Computed values

Within optB88-vdW//r2SCAN+rVV10, Mo(CO)6 adsorbed on a full inhibitor layer of methanesulfonic acid (bound by MeSO3H → CH3SO3* + ½ H2; 5.6 per nm²), less one molecule per cell, on bare TiN(100) (1.78 nm² cell) (remark: not checked against measurements) is found to have a molecular adsorption energy (negative if bound) of -0.99 eV.
The reaction O-H* + SiPh(OMe)3 → O-SiPh(OMe)2* + MeOH (SiPh(OMe)3 = trimethoxy(phenyl)silane) on amorphous Al2O3 with 7.2 OH per nm² (2.22 nm² cell) was studied in optB88-vdW//r2SCAN+rVV10 (remark: r2SCAN+rVV10 missed its lab check on barriers; a higher saddle may lie on the way; an unconfirmed saddle; one patch of a glass that a learned potential made; the saddle may be that of another motion; the slab has a lower form), where its activation barrier (from the adsorbed state) equals 1.22 eV and its transition-state energy (relative to the separated reactants) equals -0.61 eV.
Within r2SCAN+rVV10, the reaction Hf(NMe2)4 → Hf(NMe2)3* + NMe2* (Hf(NMe2)4 = tetrakis(dimethylamido)hafnium) at a full inhibitor layer of butanoic acid (bound by nPrCOOH → C4H7O2* + ½ H2; 6.1 per nm²), less one molecule per cell, on Cu (111), bare (1.48 nm² cell) (remark: not checked against measurements; a higher saddle may lie on the way; a surface atom is drawn up, over an unknown barrier; an unconfirmed saddle; the inhibitors move aside, over an unknown barrier) is found to have a transition-state energy (relative to the separated reactants) of 2.54 eV and an activation barrier (from the adsorbed state) of 3.16 eV.
The reaction O-[C10H23Si]* + Ru(EtCp)2 → O-Ru(EtCp)* + [C10H23Si]EtCp (Ru(EtCp)2 = bis(ethylcyclopentadienyl)ruthenium) at a full inhibitor layer of (dimethylamino)dimethyl(octyl)silane (bound by SiMe2(nOct)(NMe2) + H* → SiC10H23* + C2H7N; 2.8 per nm²), less one molecule per cell, on a-SiO2 (4.1 OH/nm²) (1.45 nm² cell, gas at 10 Pa) was studied in transition-state theory on ωB97M-V//r2SCAN+rVV10 (remark: not checked against measurements; from a constrained structure, not a true saddle; one patch of a glass that a learned potential made; the final products' energy is unknown; the reference layer relaxed to a lower form; the slab has a lower form; with estimated vibrations), where its log10 of the net rate per site in s⁻¹, ignoring competing reactions (150 °C) equals -60.3, its log10 of the net rate per site in s⁻¹, ignoring competing reactions (250 °C) equals -49.4 and its log10 of the net rate per site in s⁻¹, ignoring competing reactions (350 °C) equals -42.0.